Task: estimate the SCAN result for Mg5SeTe4 in I-4m2 (-1% biaxial strain in the (001) plane).
Answer: mean atomic volume 32 Å^3/atom